Calculated properties

Crystal & Space group & Case & Functional & Remark & Result \\
\hline
silicon-rich hydrogenated amorphous silicon nitride (SiN:H) with 13% H (modelled as Si52N56H16) & - & one H2O molecule, at one cell's bottleneck, in a ring of 8 Si and 6 N atoms, centred 1.73 Å from the nearest atom of the undisturbed glass, closest contact H to H 1.19 Å, at the transition state & r2SCAN+rVV10 & the glass is a bond-switching model; for the intact gas, which may also react with the glass & maximum guest harmonic frequency in the frozen-host approximation 2710 1/cm; harmonic wavenumber ν̃ of the 2nd highest guest mode in a rigid glass matrix 2430 1/cm; ω$_{harm}$ of the guest (3rd highest mode, fixed host) 1500 1/cm; 4th highest harmonic frequency of the guest (host atoms fixed) 1260 1/cm; 5th highest harmonic frequency of the guest (host atoms fixed) 1140 1/cm; 6th highest harmonic frequency of the guest (host atoms fixed) 620 1/cm \\
CH$_3$F adsorbed on the Co(0001) surface & - & - & rev-vdW-DF2 & - & C–H bond length in the adsorbate 1.10 Å; C–F bond length in the adsorbate 1.42 Å \\
Si-O bond breaking by HF$_2$⁻(aq) in SiO$_2$ modeled as a Si(OH)F$_2$-OSiH$_3$ cluster & - & 1 further explicit water, etchant at 1 mol/L, associative path & LC-ωPBE-D3(BJ)/SMD//B3LYP-D4 & this method missed its lab check; with so few waters the separated reactants lie too high, so the etchant seems too reactive & free energy of activation ΔG$_{act}$ (25 °C, max. rise from reactants or any prior minimum) 41.8 kJ/mol; log10 of the Eyring rate constant per bond (s⁻¹) at 25 °C and 1 M etchant 5.5 \\
low quartz (silicon dioxide) & - & interstitial potassium (K$_{\mathrm{i}}$) diffusion, path: the lowest for long-range travel along one line, charge +1 & r²SCAN & not checked against measurements & activation energy for migration 0.06 eV \\
180° ferroelectric domain wall lying in the (11-20) plane of wurtzite AlP & - & a-plane (armchair) inversion domain boundary, +3% basal-plane biaxial strain & HSE06 on r2SCAN+rVV10 geometries & not checked against measurements & domain wall formation energy (DWE) 187.4 mJ/m²; ΔE‡ for a one-step displacement of the whole domain wall, per wall area 217.1 mJ/m² \\
bare W(110) & - & tetrakis(dimethylamido)zirconium adsorbed, 1.13 nm² cell & r2SCAN+rVV10 & - & shift in the slab cell's dipole moment caused by adsorption (positive end towards vacuum counted as positive) 1.15 e Å; work function change upon adsorption -1.85 eV; ΔZPE for adsorption 0.05 eV; entropy change upon adsorption within the harmonic approximation, T = 250 °C, p = 1 bar -311 J/(mol K) \\
H-terminated Si(001)-(2×1) & - & reaction Si2Cl6(g) + H* → SiCl3* + SiHCl3(g) (exchange with a surface group; the two bonds swap partners) at a surface Ge atom next to Si, computational cell spanning 2.36 nm^2 & rev-vdW-DF2//r2SCAN+rVV10 & not checked against measurements & adsorption energy E$_{ads}$ of the reactant (negative = exothermic) -0.49 eV; ΔE$_{rxn}$ (separated reactants → separated products) -0.65 eV; net energy change for adsorption plus surface reaction, starting from separated reactants and excluding product desorption -0.97 eV; gaseous product desorption energy 0.33 eV \\
indium(III) phosphide (InP) & No. 216 & slip by 1/2[1-10] on (111), shuffle set, 2% biaxial compressive strain in the slip plane & PBEsol on r2SCAN geometries & not checked against measurements & unstable stacking-fault energy, also relaxed sideways 727 mJ/m² \\